PET-OMat-S (machine-learned potential) predicts that Mg5Hf3 (space group P4/mmm) has a wavenumber of the lowest-lying optical phonon at the Brillouin zone centre (negative if imaginary) of 59.86 cm-1. SevenNet-l3i5 (machine-learned potential) gives Sc2Zr3Zn2 (space group R3m) a wavenumber of the lowest-lying optical phonon at the Brillouin zone centre (negative if imaginary) of 47.84 cm-1. PBEsol gives Ag1 Au3 Sn3 (space group R-3) a wavenumber of the lowest-lying optical phonon at the Brillouin zone centre (negative if imaginary) of 30.45 cm-1. LDA predicts that Ca1 Mn1 Ni1 P2 (space group I-4m2) has a wavenumber of the lowest-lying optical phonon at the Brillouin zone centre (negative if imaginary) of 203.5 cm-1. LDA predicts that Cs2NiH4 (space group I4/mmm) has a wavenumber of the lowest-lying optical phonon at the Brillouin zone centre (negative if imaginary) of 28.49 cm-1. MACE-MPA-0 (machine-learned potential) predicts that Rh2In2Sn (space group P4/mbm) has a wavenumber of the lowest-lying optical phonon at the Brillouin zone centre (negative if imaginary) of 31.23 cm-1. PET-OMat-S (machine-learned potential) gives Hf2Au2In (space group P42/mnm) a wavenumber of the lowest-lying optical phonon at the Brillouin zone centre (negative if imaginary) of 47.97 cm-1. PET-OMat-S (machine-learned potential) predicts that Ga1 Ni1 Ta1 (space group I4mm) has a wavenumber of the lowest-lying optical phonon at the Brillouin zone centre (negative if imaginary) of 131.7 cm-1. MACE-MPA-0 (machine-learned potential) gives Br5 Ni1 Rb2 (space group I4mm) a wavenumber of the lowest-lying optical phonon at the Brillouin zone centre (negative if imaginary) of 23.98 cm-1. MEAM (force field) predicts that MnCo3 (space group P-6m2) has a wavenumber of the lowest-lying optical phonon at the Brillouin zone centre (negative if imaginary) of 97.86 cm-1. MEAM (force field) predicts that Co2 Fe5 Mn1 (space group Cmm2) has a wavenumber of the lowest-lying optical phonon at the Brillouin zone centre (negative if imaginary) of 39.99 cm-1. rVV10 predicts that ordered Sn0.5Ge0.5Se2 (space group C2/c) (remark: doubtful: it relaxed to a cell whose proportions differ from the given one's by over 8%) has a wavenumber of the lowest-lying optical phonon at the Brillouin zone centre (negative if imaginary) of 44.55 cm-1. PBEsol predicts that Pd2 Ti1 Zn3 (space group P4mm) has a wavenumber of the lowest-lying optical phonon at the Brillouin zone centre (negative if imaginary) of 91.99 cm-1. PET-OMat-S (machine-learned potential) gives Co5Ni (space group P-62m) a wavenumber of the lowest-lying optical phonon at the Brillouin zone centre (negative if imaginary) of 159.3 cm-1. SevenNet-l3i5 (machine-learned potential) gives Ag1 Al4 Cu1 (space group P3m1) a wavenumber of the lowest-lying optical phonon at the Brillouin zone centre (negative if imaginary) of 52.59 cm-1. PBEsol gives N3 Sc1 Y2 (space group P-3m1) a wavenumber of the lowest-lying optical phonon at the Brillouin zone centre (negative if imaginary) of 132.5 cm-1. PBEsol gives Sc1 Te1 Zr1 (space group P4/nmm) a wavenumber of the lowest-lying optical phonon at the Brillouin zone centre (negative if imaginary) of 86.07 cm-1. PBEsol gives Ag3 Au1 Se2 (space group R32) a wavenumber of the lowest-lying optical phonon at the Brillouin zone centre (negative if imaginary) of 55.73 cm-1. PBEsol predicts that Ag2 Au4 Ca1 (space group I4/mmm) has a wavenumber of the lowest-lying optical phonon at the Brillouin zone centre (negative if imaginary) of 46.75 cm-1. PBEsol predicts that Ir1 Rh2 Zn1 (space group I-4m2) has a wavenumber of the lowest-lying optical phonon at the Brillouin zone centre (negative if imaginary) of 161.2 cm-1. PBEsol gives C2 P2 Ti3 V1 (space group P3m1) a wavenumber of the lowest-lying optical phonon at the Brillouin zone centre (negative if imaginary) of 163.1 cm-1. PBEsol predicts that F1 Ge1 Sr1 (space group R-3m) has a wavenumber of the lowest-lying optical phonon at the Brillouin zone centre (negative if imaginary) of 89.48 cm-1. SevenNet-l3i5 (machine-learned potential) gives Ag5Zn2Ga4 (space group C2/m) a wavenumber of the lowest-lying optical phonon at the Brillouin zone centre (negative if imaginary) of 20.70 cm-1. PBEsol gives Fe1 Nb2 (space group I4/mmm) a wavenumber of the lowest-lying optical phonon at the Brillouin zone centre (negative if imaginary) of 145.8 cm-1.